DFT results

PBEsol+SOC run on InAu2Pu2 (P4/mbm, No. 127) (remark: not the ground state) finished: density of states within about 0.2 eV of the Fermi level = 2.873 states/eV per atom, largest spin moment on one atom = 4.793 μB, largest orbital moment on one atom, in size = 2.780 μB
TM run on Hf3NbC2Si2 (P3m1) finished: density of states within about 0.2 eV of the Fermi level = 0.459 states/eV per atom
r²SCAN+D3(BJ) run on DyIBr (P21/m, No. 11) finished: density of states within about 0.2 eV of the Fermi level = 1.522 states/eV per atom, spin polarisation near the Fermi level = -71.87 %, largest spin moment on one atom = 4.140 μB
r²SCAN run on B2 TiNi, under 8 GPa pressure finished: density of states within about 0.2 eV of the Fermi level = 1.216 states/eV per atom, mean Fermi velocity = 3.745 10⁵ m/s
r²SCAN run on Ti6Si2BC (C2/m, No. 12), under biaxial strain of +2% in the (001) plane, other dimensions fixed finished: density of states within about 0.2 eV of the Fermi level = 0.635 states/eV per atom, energy relative to the unstrained cell = 11.61 meV/atom, mean in-plane stress, positive in tension = 6.545 GPa
r²SCAN run on Ti2Zr2C3 (C2/m, No. 12), [001]–[010] shear strain: +3% finished: density of states within about 0.2 eV of the Fermi level = 0.389 states/eV per atom, energy relative to the unstrained cell = 5.731 meV/atom, shear stress = 4.551 GPa
PBEsol+D3(BJ) run on rhombohedral phosphorus, -3% (0001) biaxial strain (remark: doubtful: it relaxed to a cell whose proportions differ from the given one's by over 8%) finished: density of states within about 0.2 eV of the Fermi level = 0.276 states/eV per atom, mean Fermi velocity = 11.95 10⁵ m/s, energy relative to the unstrained cell = 17.91 meV/atom, mean in-plane stress, positive in tension = -7.331 GPa
r²SCAN run on Pb2SiGe2 (R3m), on the lattice of Sn2SiGe2 finished: density of states within about 0.2 eV of the Fermi level = 0.184 states/eV per atom
AM05 run on HgCd2SSe2 (P-3m1, No. 164) finished: density of states within about 0.2 eV of the Fermi level = 0.340 states/eV per atom
HSEsol+SOC run on CaAg6Pb2 (P4/mmm) (remark: doubtful: the k-mesh, or the interpolation on it, may be too coarse) finished: density of states within about 0.2 eV of the Fermi level = 0.317 states/eV per atom
revTPSS run on Mo2TaSe6 (Cm, No. 8) finished: density of states within about 0.2 eV of the Fermi level = 0.386 states/eV per atom
N12-SX run on Ge3S2Te4 (P3m1, No. 156) finished: density of states within about 0.2 eV of the Fermi level = 0.499 states/eV per atom
rev-vdW-DF2 run on ScAsSeTe2 (R-3m) finished: density of states within about 0.2 eV of the Fermi level = 0.180 states/eV per atom
r²SCAN run on LaNiO3 (Imma) finished: density of states within about 0.2 eV of the Fermi level = 0.285 states/eV per atom
PBEsol+D3(BJ) run on AuBiF6 (Fm-3m, No. 225) finished: density of states within about 0.2 eV of the Fermi level = 0.433 states/eV per atom
vdW-DF-C09 run on MoSe2 (P-3m1) finished: density of states within about 0.2 eV of the Fermi level = 0.399 states/eV per atom, mean Fermi velocity = 3.740 10⁵ m/s
optB86b-vdW run on beta-dichromium nitride, ε_[0001] = -1.6%, uniaxial finished: density of states within about 0.2 eV of the Fermi level = 1.037 states/eV per atom
HSE run on Sn4GeSiC2 (Pm), at 2 GPa finished: density of states within about 0.2 eV of the Fermi level = 0.135 states/eV per atom
r²SCAN run on HgPt2Sc (P4/mmm, No. 123) finished: density of states within about 0.2 eV of the Fermi level = 0.442 states/eV per atom, mean Fermi velocity = 5.670 10⁵ m/s
r²SCAN run on hexagonal hafnium diboride finished: density of states within about 0.2 eV of the Fermi level = 0.099 states/eV per atom
HSE run on ReMoTiS6 (P3m1, No. 156), using the TiMoReSe6 cell parameters (remark: doubtful) finished: density of states within about 0.2 eV of the Fermi level = 0.271 states/eV per atom, spin polarisation near the Fermi level = 35.58 %, largest spin moment on one atom = 0.185 μB
OFR2 run on Nb2PdSe6 (C2/m, No. 12), +0.75% (100) biaxial strain finished: density of states within about 0.2 eV of the Fermi level = 0.553 states/eV per atom
GGA-PBEsol run on Co5Ir2 (R-3m, No. 166), +2.25% (0001) biaxial strain finished: density of states within about 0.2 eV of the Fermi level = 1.379 states/eV per atom, spin polarisation near the Fermi level = -30.51 %, largest spin moment on one atom = 1.745 μB, energy relative to the unstrained cell = 20.62 meV/atom, mean in-plane stress, positive in tension = 11.93 GPa
r²SCAN+rVV10 run on Pt2MoS6 (C2/m) finished: density of states within about 0.2 eV of the Fermi level = 0.168 states/eV per atom, spin polarisation near the Fermi level = 94.83 %, largest spin moment on one atom = 1.686 μB